With SCAN+rVV10, we obtain for NiNa₄O₄ (space group C2/m) a net magnetization of 0.22 μB per atom.

With DFT-PBEsol, we obtain for MoW₄Nb₃ (space group I4/mmm) (ordered I4/mmm structure with 42% unlike-atom pairs) a V/N of 16.2 Å³ per atom.

Calculations on HgCdS₂ (space group P2₁) with Stillinger-Weber (force field) yield a V/N of 25.0 Å³ per atom.

With rVV10, we obtain for OsS₂Br₁₂ (space group C2/m) a highest spin moment of any atom of 1.215 μ_B.

Calculations on MoNi3Ge2Si2 (space group Amm2) with MS2 (remark: doubtful: it includes the strain energy of another functional's geometry) yield a formation enthalpy of -0.14 eV/atom.

Calculations on NbTiSb (space group I4mm) with DFT-HSE06 yield a Θ_D (elastic) of 422.2 K.

With HSE06+D3, we obtain for GaB₃N₂As₂ (space group Pmm2) a V/N of 14.9 Å³ per atom.

With DFT-PBEsol, we obtain for Co₄Ir₃ (space group Immm) (at p = 3 GPa) an a-axis lattice constant of 2.599 angstrom, a unit-cell parameter b of 3.531 angstrom, a c-axis lattice parameter of 17.96 angstrom, a D_calc of 16.37 g cm⁻³, an average nearest-neighbor distance of 2.520 angstrom and a smallest first-neighbour distance of cobalt of 2.500 angstrom.